First-principles data

| crystal | symmetry | system | theory | result |
|---|---|---|---|---|
| sodium oxide (Na2O) | Pn-3m, cubic | same cell size and shape as Ag2O | PBEsol | C11 47.19 GPa; C12 67.63 GPa; C44 7.86 GPa |
| NaAgClBr | R3m, rhombohedral | - | MACE-MPA-0 (machine-learned potential) | C11 32.22 GPa; C12 24.76 GPa; C13 18.74 GPa; C33 35.89 GPa; C44 -1.01 GPa |